Compound, Space group, System, Theory, Magnetic moment of Cd [μB], Relaxation volume [Å³], Shortest Cd-Al distance [Å]
Al, "Fm-3m, no. 225", substitutional cadmium, r2SCAN meta-GGA, 0, 6.9, 2.88